Simulation summary

At the DFT-PBEsol level, Pd2Au3In2 in C2/m shows a V/N of 17 Å³ per atom.
At the DFT-PBEsol level, La3FeC3 in Cmcm shows a V/N of 18 Å³ per atom.
At the DFT-PBEsol level, BaMgBi2 in P4/nmm shows a V/N of 33 Å³ per atom.
At the DFT-PBEsol level, Co2Pt5Ni3 in C2/m shows a V/N of 13 Å³ per atom.
At the MACE-MPA-0 (machine-learned potential) level, Fe10Si in C2/m shows a V/N of 12 Å³ per atom.
At the DFT-PBEsol level, ScAuAgGa in F-43m shows a V/N of 17 Å³ per atom.
At the SCAN+rVV10 level, Rh2Ir5Pt in C222 shows a V/N of 14 Å³ per atom.
At the DFT-r2SCAN level, Sc2Ni3Ge in P6_3/mmc shows a V/N of 14 Å³ per atom.
According to PET-OMAD-S (machine-learned potential), CaRu2Ga3 in Cmcm has a V/N of 18 Å³ per atom.
At the DFT-r2SCAN level, DyCuSb2 in P4/nmm shows a V/N of 23 Å³ per atom.
At the DFT-r2SCAN level, Rb2BaCd2Se2S2 in Cm shows a V/N of 33 Å³ per atom.
At the PET-OMat-S (machine-learned potential) level, Mg2Hg2SeTe3 in Cm shows a V/N of 34 Å³ per atom.